First-principles data

* orthorhombic RaAl2Po2Te2 [No. 66]: r2SCAN+rVV10 formation enthalpy -0.90 eV/atom